optB88-vdW//rev-vdW-DF2 predicts that the reaction Rh(hfac)(CO)2* + O* → Rh(CF3C(O)CC(CF3)O)(CO)2* + OH* on Rh(100) (hfac: hexafluoroacetylacetonate) (remark: this method puts whole depositions too far uphill) has a ΔE of reaction with adsorbates at infinite separation of 0.33 eV.
PBEsol on HSE06 geometries gives Ag incorporated on the Si sublattice in zinc-blende Si₀.₅Ge₀.₅ (an ordered alloy, charge 0, spin 1/2, about Cs symmetry, nucleus: Ge with 3 Si at 2.36 to 2.38 Å and 1 Ag at 2.47 Å, 4.09 Å from the atom with the most spin) (remark: not the lowest state that a search found; not HSE06's ground state; may be spin-contaminated; sensitive to the k-mesh; rough, as it's sensitive to the k-mesh; the isotropic part lacks core polarization) an isotropic ⁷³Ge hyperfine constant of -9.56 MHz and a b(⁷³Ge) (hyperfine tensor with A∥ = a + 2b) of -2.57 MHz.
rev-vdW-DF2 on r²SCAN+rVV10 geometries gives single B atom on free-standing 1H-WSe₂ (monolayer), two Se vacancies, one per face, at the shortest possible distance (remark: barely checked against measurements) a binding energy Eb at the lowest-energy site (with respect to the isolated atom, positive for binding) of 5.51 eV and an energy of the deepest site relative to adsorption on the pristine sheet of -3.41 eV.
DFT (r2SCAN) gives a freestanding NW (wire axis ∥ [110], D = 0.77 nm) of tetragonal Ru₂Al₃ [I4/mmm] (15 atoms per repeat, as Al9Ru6, 300 K, current along the wire) (remark: not checked against measurements) a ballistic-limit conductance (chemical potential shift Δμ = -0.2 eV) of 4.91 G₀, a ballistic-limit conductance (chemical potential shift Δμ = -0.1 eV) of 4.61 G₀, a ballistic-limit conductance (chemical potential shift Δμ = +0.1 eV) of 5.42 G₀ and a ballistic-limit conductance (chemical potential shift Δμ = +0.2 eV) of 5.66 G₀.